Computed values

HISS run on mercury zinc sulfide (HgZnS2) (Pna21), (010) face, film 15.9 angstroms in thickness (remark: doubtful: it includes the strain energy of another functional's geometry) finished: specific surface energy = 0.3 J m⁻²
OFR2 run on TaS2 (R-3m) finished: mean density of states in a window of roughly ±0.4 eV centred on E_F = 0.474 states/eV per atom
HSE06 hybrid DFT run on copper antimonide (Cu8Sb) (I4/mmm) finished: mean density of states in a window of roughly ±0.4 eV centred on E_F = 0.239 states/eV per atom
HSE06 hybrid DFT run on sodium neodymium selenide (NaNdSe2) (R-3m) finished: calculated bandgap energy = 2.5 eV
DFT (PBEsol) run on CoNi4Cu intermetallic (P4/mmm), (101) face, film 9.6 angstroms in thickness finished: specific surface energy = 2.6 J m⁻²
PET-MAD-S 1.6 (machine-learned potential) run on Ge5S2Se2Te (Cm), neutral missing Se atom (site 2 of 2), pure-element reservoirs, 30-atom supercell (remark: doubtful: it relaxed to a cell whose proportions differ from the given one's by over 8%) finished: defect formation enthalpy ΔH_f = 1.7 eV
BEEF-vdW run on iron nickel boride (FeNi5B6) (Amm2), neutral missing B atom (site 2 of 4), pure-element reservoirs, 36-atom supercell (remark: doubtful: it includes the strain energy of another functional's geometry) finished: defect formation enthalpy ΔH_f = 0.2 eV
r²SCAN+rVV10 run on W2CoPt intermetallic (I4/mmm), (100) face, film 5.6 angstroms in thickness (remark: doubtful) finished: mean density of states in a window of roughly ±0.2 eV centred on E_F = 1.041 states/eV per atom
rMS-RPBEl run on MnP-type PdSi (Pnma) finished: calculated bandgap energy = 0.0 eV [experimental value: band gap = 0 eV (B31, a metal, no gap)]
r²SCAN+rVV10 run on strontium iron tantalum oxide (Sr2FeTaO6) (P21/c), (010) face, film 8.4 angstroms in thickness (remark: not the ground state; doubtful: it includes the strain energy of another functional's geometry) finished: specific surface energy = 1.5 J m⁻²
HSE12 run on rubidium calcium chloride (RbCa2Cl5) (Immm), (100) face, film 6.3 angstroms in thickness finished: electron affinity χ = 1.9 eV
r²SCAN+D3(BJ) run on V4MoSSe9 (R3m), neutral missing vanadium atom (site 4 of 4), 45-site supercell finished: mean density of states in a window of roughly ±0.4 eV centred on E_F = 0.279 states/eV per atom, largest single-site spin moment (m_max) = 1.210 μB
DFT-LDA run on W3RuIr2 intermetallic (P4/mmm), (101) face, film 10.7 angstroms in thickness (remark: doubtful: it includes the strain energy of another functional's geometry) finished: specific surface energy = 3.9 J m⁻²
r2SCAN meta-GGA run on samarium platinum germanide (SmPt2Ge2) (P4/nmm) finished: volume per atom = 19 A^3/atom
DFT-LDA run on scandium aluminum nitride (Sc4Al3N7) (Cm), neutral missing Al atom (site 3 of 3), 42-site supercell finished: calculated largest gap near E_F = 0.512 eV, calculated E_gap (HOMO-LUMO) = 0.000 eV
DFT-LDA run on Tl2MnGeCl6 (R-3), (10-10) surface, 8.3 Å film (remark: not the ground state) finished: net spin moment = 0.5 μ_B/atom
r²SCAN+SOC run on Ti4TaRu intermetallic (C2/m), (110) face, film 11.6 angstroms in thickness finished: mean density of states in a window of roughly ±0.2 eV centred on E_F = 1.152 states/eV per atom
MVS run on ScAl2 intermetallic (P63/mmc), (10-10) face, film 9.2 angstroms in thickness finished: work function = 3.8 eV
TPSS run on tantalum tungsten arsenide (TaWAs2) (Amm2) (remark: doubtful: it includes the strain energy of another functional's geometry) finished: ΔH_f = -0.1 eV per atom
r²SCAN+SOC run on Zr4Ag intermetallic (I4/mmm), neutral C interstitial, 25-atom supercell, Zr-rich conditions finished: defect formation enthalpy ΔH_f = -1.7 eV
HISS run on YSn2 intermetallic (Fddd) finished: calculated bandgap energy = 0.0 eV
HSE06 hybrid DFT run on Co6CuAg intermetallic (Pmm2) (remark: doubtful: the cell isn't fully relaxed) finished: net spin moment = 1.5 μ_B/atom
vdW-DF run on Ba2Ir3O8 (C2/m), F substituting for O (site 2 of 3), 1 in 16 (remark: doubtful: the average over energy may be far from the value at the Fermi level itself, and can even change the other way) finished: mean density of states in a window of roughly ±0.4 eV centred on E_F = 0.414 states/eV per atom
DFT-LDA run on Sb4Se3Te3 (Immm), (010) surface, 12.1 Å film finished: work function = 4.5 eV
r²SCAN+D3(BJ) run on Sn3TiS7Te (P3m1) finished: cell parameter a = 3.646 Å, unit-cell parameter c = 24.15 Å
PBE0 run on scandium chromium aluminum oxide (ScCr2AlO6) (R3), neutral native Sc interstitial, 40-site supercell finished: calculated largest gap near E_F = 1.639 eV, calculated E_gap (HOMO-LUMO) = 0.879 eV, total spin moment per cell = 21 μB, largest single-site spin moment (m_max) = 2.469 μB
HSE06 hybrid DFT run on Al3In2P4Sb(11-20) slab (R3m), film 8.2 angstroms in thickness finished: ⟨d_NN⟩ = 2.424 Å, distance between the top and bottom atomic planes of the slab = 7.226 Å, shortest interatomic contact = 2.317 Å
r2SCAN meta-GGA run on V4CrMn intermetallic (P4/mmm), (110) face, film 6.1 angstroms in thickness finished: work function = 4.8 eV
SevenNet-l3i5 (machine-learned potential) run on ZnSiO3 (Pnma), neutral Si vacancy, 40-atom cell, from the pure elements (remark: doubtful: the cells may differ in a second way, such as a distortion that only some of them made, so their differences needn't come from the stated change) finished: defect formation enthalpy ΔH_f = 11.0 eV
DFT (PBEsol) run on AuRhO2 (P63/mmc) (remark: doubtful: two programs disagree under PBEsol) finished: ΔH_f = -0.5 eV per atom
HSE06 hybrid DFT run on In2SnO5 (Cmcm), Ge substituting for In, 1 in 8 (remark: doubtful: it includes the strain energy of another functional's geometry) finished: substitutional energy = 1.5 eV
DFT-LDA run on Pt4Pd4Zn intermetallic (I4/mmm) finished: mean density of states in a window of roughly ±0.2 eV centred on E_F = 1.208 states/eV per atom